When a pair made of a F-on-O substitution and a F-on-O substitution in ordered Hf<sub>0.5</sub>Zr<sub>0.5</sub>O<sub>2</sub> (Pc, No. 7) (polar orthorhombic phase, Hf and Zr in alternate (001) planes, charge -1, spin 1/2, on the O site with 1 Hf and 2 Zr at a mean 2.11 Å and the O site with 1 Hf and 2 Zr at a mean 2.11 Å, about C1 symmetry, nucleus: Zr with 5 O at 2.17 to 2.80 Å and 2 F at 2.20 to 2.32 Å, with the most spin) is calculated with r²SCAN on HSE06 geometries (remark: hardly checked against measurements for such a metal; this charge is never the stable one; much of the isotropic part may be the PAW potential's error; the isotropic part is numerically unsure by about 3 MHz; the orbital term is left out, and may be large; the isotropic part lacks core polarization; in a test radical the isotropic part was over 25% off the all-electron value), the isotropic ⁹¹Zr hyperfine coupling a is -3.32 MHz.
When a pair made of a N-on-O substitution and a Si-on-Zr substitution in m-ZrO<sub>2</sub> (charge 0, spin 1/2, on the O site with 4 Zr at a mean 2.21 Å, about C1 symmetry, nucleus: Zr with 6 O at 2.00 to 2.27 Å and 1 N at 2.86 Å, 2.86 Å from the atom with the most spin) is calculated with PBEsol on HSE06 geometries (remark: this charge is never the stable one; the isotropic part is numerically unsure by about 3 MHz; the isotropic part lacks core polarization), the isotropic ⁹¹Zr hyperfine coupling a is -0.74 MHz.